r2SCAN meta-GGA gives a (101) slab of LaRu₂P₂ (space group No. 139) (3.8 Å thick) an electron work function of 4.38 eV.
DFT (PBEsol) gives a (001) slab of MnP-type NiSi (5.5 Å thick) an electron work function of 4.35 eV. Measurements on NiSi (Pnma) find a work function of 4.84 eV.